Calculated properties

Task: estimate the PBEsol on r2SCAN geometries result for Ni<sub>i</sub> diffusion in tantalum [No. 229] (remark: the same calculation in r2SCAN missed its lab check).
Answer: height of the highest saddle point above the substitutional configuration of the diffusing atom 2.68 eV

Q: What does optB86b-vdW on r2SCAN geometries give for Co<sub>i</sub> diffusion in titanium [No. 194] (remark: the same calculation in r2SCAN missed its lab check; a lower path may be missing)?
A: The height of the highest saddle point above the substitutional configuration of the diffusing atom is 0.79 eV.

Q: What does PBEsol on r2SCAN geometries give for Ru<sub>i</sub> diffusion in hafnium [No. 194] (remark: the same calculation in r2SCAN missed its lab check; a lower path may be missing)?
A: The height of the highest saddle point above the substitutional configuration of the diffusing atom is 1.76 eV.

Q: What does r2SCAN give for Si<sub>i</sub> diffusion in niobium [No. 229] (remark: this method missed its lab check)?
A: The height of the highest saddle point above the substitutional configuration of the diffusing atom is 2.78 eV.

Task: estimate the optB86b-vdW on r2SCAN geometries result for Cu<sub>i</sub> diffusion in zirconium [No. 194] (remark: the same calculation in r2SCAN missed its lab check; a lower path may be missing).
Answer: height of the highest saddle point above the substitutional configuration of the diffusing atom 1.39 eV